Calculated properties

An O atom (neighbours Ga at 1.86 Å (which has 5 O), Zn at 1.88 Å (3 O), In at 2.05 Å (5 O); 3.65 Å from the defect) at an O vacancy holding one H (charge +1; as H on metal; the missing O was bonded to 1 Ga and 3 Zn; nearest metals Ga at 1.8 Å, Zn at 2.1 Å, Zn at 2.4 Å, Zn at 2.5 Å and In at 3.2 Å) in amorphous 3:2:1 indium-gallium-zinc oxide was studied in r2SCAN (remark: such values missed their lab check; a learned potential made the glass), where its quadrupole coupling C_Q of ¹⁷O equals 5.07 MHz and its field-gradient asymmetry η equals 0.39.
Within r2SCAN, an O atom (bonded to 3 In and 1 Zn; to 3 In without the defect; 3.83 Å from the defect) at interstitial H (charge -1; as a hydroxyl; nearest metals In at 2.6 Å, In at 3.0 Å, In at 3.0 Å, In at 3.3 Å and In at 3.3 Å) in indium zinc oxide (amorphous, 5 In per 1 Zn) (remark: such values missed their lab check; a learned potential made the glass; the structure isn't a minimum in HSE06; it may ionize in a larger cell; metals trap two of the electrons, and in HSE06 such forms are almost never as stable as charge +1; includes a lasting rearrangement of the glass) is found to have a quadrupole coupling C_Q of ¹⁷O of -2.28 MHz and a field-gradient asymmetry η of 0.20.
Within LAK on r2SCAN geometries, an O atom (bonded to 1 In and 3 Zn; 3.09 Å from the defect) at two interstitial H from a split H2 (charge 0; as one H on metal and a hydroxyl; the metals nearest to either H are Zn at 1.6 Å, Zn at 1.7 Å, Zn at 2.5 Å, Zn at 2.5 Å and In at 2.7 Å) in indium zinc oxide (amorphous, 1 In per 3 Zn) (remark: such values missed their lab check; a learned potential made the glass; includes a lasting rearrangement of the glass) is found to have a quadrupole coupling C_Q of ¹⁷O of -2.05 MHz.
Within HSE06 on r2SCAN geometries, an O atom (bonded to 2 In and 1 Ga; to 3 In and 1 Ga without the defect; 3.00 Å from the defect) at interstitial H (charge -1; as a hydroxyl; nearest metals Ga at 2.3 Å, Ga at 2.4 Å, In at 2.8 Å, In at 3.0 Å and In at 3.1 Å) in indium gallium oxide (amorphous, 3 In per 1 Ga) (remark: such values missed their lab check; a learned potential made the glass; it may ionize in a larger cell; metals trap two of the electrons, and in HSE06 such forms are almost never as stable as charge +1) is found to have a quadrupole coupling C_Q of ¹⁷O of 3.35 MHz.
An O atom (bonded to 1 In, 1 Ga and 1 Zn; 3.12 Å from the defect) at an O vacancy (charge +2; the missing O was bonded to 2 Ga and 2 Zn; nearest metals Ga at 2.1 Å, Zn at 2.2 Å, Zn at 2.3 Å, Ga at 2.4 Å and In at 3.4 Å) in a-InGaZnO$_4$ obtained at a quenching rate of 3 K ps⁻¹ was studied in r2SCAN (remark: such values missed their lab check; a learned potential made the glass), where its quadrupole coupling C_Q of ¹⁷O equals 4.91 MHz and its field-gradient asymmetry η equals 0.62.
An O atom (bonded to 2 In and 1 Zn; 3.41 Å from the defect) at interstitial H (charge +1; as a hydroxyl; nearest metals In at 2.6 Å, Ga at 2.7 Å, In at 2.7 Å, In at 3.3 Å and In at 3.4 Å) in amorphous In-Ga-Zn oxide (In:Ga:Zn = 10:1:1) was studied in HSE06 on r2SCAN geometries (remark: such values missed their lab check; a learned potential made the glass; includes a lasting rearrangement of the glass), where its quadrupole coupling C_Q of ¹⁷O equals 5.20 MHz.
Within LAK on r2SCAN geometries, an O atom (bonded to 2 In and 2 Zn; 3.51 Å from the defect) at an O vacancy (charge 0; the missing O was bonded to 1 In and 3 Zn; nearest metals Zn at 1.6 Å, In at 1.6 Å, Zn at 2.2 Å, Zn at 2.8 Å and In at 3.3 Å) in amorphous In-Zn oxide (In:Zn = 1:2) (remark: such values missed their lab check; a learned potential made the glass; it may ionize in a larger cell) is found to have a quadrupole coupling C_Q of ¹⁷O of -2.62 MHz.
Within HSE06 on r2SCAN geometries, an O atom (bonded to 2 In and 2 Ga; 2.75 Å from the defect) at an O vacancy holding one H (charge +1; as H on metal; the missing O was bonded to 2 In and 1 Ga; nearest metals Ga at 1.7 Å, In at 2.4 Å, In at 2.6 Å, In at 3.3 Å and In at 3.6 Å) in amorphous 4:1:1 indium-gallium-zinc oxide (remark: such values missed their lab check; a learned potential made the glass) is found to have a quadrupole coupling C_Q of ¹⁷O of -1.27 MHz.
An O atom (bonded to 2 Ga and 1 Zn at 1.82 to 1.96 Å) (the lower in coupling of 2 such) in amorphous Ga-Zn oxide (Ga:Zn = 1:1) (defect-free, quenched sample 4) was studied in r2SCAN with semicore states (remark: such values missed their lab check; a learned potential made the glass), where its quadrupole coupling C_Q of ¹⁷O equals 5.70 MHz.
Within LAK on r2SCAN geometries, an O atom (bonded to 3 Ga at 1.83 to 1.89 Å) (the lower in coupling of 2 such) in gallium zinc oxide (amorphous, 5 Ga per 1 Zn) (non-defective cell, melt-quench realization 8) (remark: such values missed their lab check; a learned potential made the glass) is found to have a quadrupole coupling C_Q of ¹⁷O of 5.72 MHz.
An O atom (bonded to 1 Ga and 3 Zn; to 1 Ga and 2 Zn without the defect; 2.78 Å from the defect) at an O vacancy holding two H (charge 0; as two H on metals; the missing O was bonded to 1 Ga and 3 Zn; nearest metals Zn at 2.0 Å, Ga at 2.2 Å, Zn at 2.3 Å, Zn at 2.3 Å and Ga at 3.3 Å) in gallium zinc oxide (amorphous, 1 Ga per 2 Zn) was studied in LAK on r2SCAN geometries (remark: such values missed their lab check; a learned potential made the glass; the sign means little, as η is near 1), where its quadrupole coupling C_Q of ¹⁷O equals -2.89 MHz.
An O atom (bonded to 2 Ga and 1 Zn at 1.82 to 1.95 Å) in amorphous In-Ga-Zn oxide (In:Ga:Zn = 1:3:2) (defect-free, quenched sample 8) was studied in LAK on r2SCAN geometries (remark: such values missed their lab check; a learned potential made the glass), where its quadrupole coupling C_Q of ¹⁷O equals 4.17 MHz.